DFT results

| compound | symmetry | functional | result |
|---|---|---|---|
| BaYInWO₆ | R3m, rhombohedral | DFT-r2SCAN | net magnetization 0.0 μB per atom |
| LiVWS4 | Pmma | r²SCAN+rVV10 | G-modulus 50 GPa; E-modulus 122 GPa |